When Cs8Mg4(TeO4)(SeO4)7·24H2O [P1] is calculated with HSE06, the calculated band gap is 5.48 eV.
We ran DD-r2SCANH with spin-orbit coupling on Cu2HgSiSeS3 [Cm] and found that its calculated band gap is 1.29 eV.